formula; symmetry; functional; result
WAmSrNaO₆; Cm; DFT-r2SCAN; "magnitude of the Am spin magnetic moment with spin-orbit coupling 5.25 Bohr magnetons; total spin mag. moment incl. SO coupling 5.84 μB per formula unit"
Na2PaUSe4; P2/m; r²SCAN+rVV10; "magnitude of the Pa spin magnetic moment with spin-orbit coupling 1.18 Bohr magnetons; magnitude of the U spin magnetic moment with spin-orbit coupling 2.48 Bohr magnetons"
LaMgSn; Pnma; DFT-r2SCAN; "magnitude of the La spin magnetic moment with spin-orbit coupling 0.28 Bohr magnetons; total spin mag. moment incl. SO coupling 0.76 μB per formula unit"
SnZrNi₂O₆; R3; r²SCAN+U; magnitude of the Ni spin magnetic moment with spin-orbit coupling 1.68 Bohr magnetons
C₁₂H₁₄Cl₆N₂Pu; P1̄; r²SCAN+rVV10; "magnitude of the Pu spin magnetic moment with spin-orbit coupling 3.66 Bohr magnetons; total spin mag. moment incl. SO coupling 3.86 μB per formula unit"
PuLi₂NaCl₆; R3; DFT-r2SCAN; "magnitude of the Pu spin magnetic moment with spin-orbit coupling 4.55 Bohr magnetons; total spin mag. moment incl. SO coupling 4.85 μB per formula unit"
Pt₅Fe₃; Ibam; DFT-r2SCAN; "magnitude of the Fe spin magnetic moment with spin-orbit coupling 3.39 Bohr magnetons; magnitude of the Pt spin magnetic moment with spin-orbit coupling 0.38 Bohr magnetons; total spin mag. moment incl. SO coupling 11.68 μB per formula unit"
CaCuMnTe3; P21/m; r²SCAN+rVV10; "magnitude of the Mn spin magnetic moment with spin-orbit coupling 4.20 Bohr magnetons; total spin mag. moment incl. SO coupling 4.19 μB per formula unit"
MnCd₂Tl₃F₉; P3̄m1; r²SCAN+U; magnitude of the Mn spin magnetic moment with spin-orbit coupling 4.24 Bohr magnetons
Mn₄Te₃Se; P6̄m2; DFT-r2SCAN; magnitude of the Mn spin magnetic moment with spin-orbit coupling 4.35 Bohr magnetons
Ni₂₁Yb₂B₆; Fm3̄m; DFT-r2SCAN; "magnitude of the Yb spin magnetic moment with spin-orbit coupling 0.40 Bohr magnetons; total spin mag. moment incl. SO coupling 2.20 μB per formula unit"
Ta3Nb4V; P4/mmm; DFT-r2SCAN; magnitude of the V spin magnetic moment with spin-orbit coupling 1.57 Bohr magnetons
ZrInHgI₆; P312; r²SCAN+rVV10; "magnitude of the In spin magnetic moment with spin-orbit coupling 0.20 Bohr magnetons; magnitude of the Zr spin magnetic moment with spin-orbit coupling 0.24 Bohr magnetons"
AuBi₂GdO₆; P2/m; DFT-r2SCAN; magnitude of the Gd spin magnetic moment with spin-orbit coupling 6.87 Bohr magnetons
Pt₂PdMn; P4/mmm; DFT-r2SCAN; magnitude of the Mn spin magnetic moment with spin-orbit coupling 3.93 Bohr magnetons
ZrNpCe₂N₆; P2₁/c; DFT-r2SCAN; magnitude of the Np spin magnetic moment with spin-orbit coupling 0.96 Bohr magnetons